First-principles data

F₆FeGa in R3̄
functional: r2SCAN+U
average second-order on-site IFC of Fe atoms: 331 N/m
average second-order on-site IFC of Ga atoms: 356 N/m
average second-order on-site IFC of F atoms: 142 N/m

AsBiO₃ in P2₁/c
functional: r2SCAN+rVV10
average second-order on-site IFC of Bi atoms: 194 N/m
average second-order on-site IFC of As atoms: 414 N/m
average second-order on-site IFC of O atoms: 195 N/m

AuCuNiZn in Pmmm
functional: PBEsol + spin-orbit coupling
Drude plasma frequency: 5.0 eV
Fermi velocity vF (rms): 0.71 ×10⁶ m/s
electronic density of states N(EF) for both spin directions: 0.25 per eV per atom
dimensionless electron–phonon coupling (EPC) strength λ: 0.13
transport EPC parameter: 0.14
energy below which phonons contribute 50% of the transport coupling constant λtr: 14 meV

CeInPt in P6̄2m
functional: r²SCAN
F_vib including zero-point energy at 50 K: 17 meV per atom
F_vib including zero-point energy at 100 K: 10 meV per atom
F_vib including zero-point energy at 200 K: -20 meV per atom
F_vib including zero-point energy at 298 K: -62 meV per atom
F_vib including zero-point energy at 600 K: -234 meV per atom
F_vib including zero-point energy at 1000 K: -523 meV per atom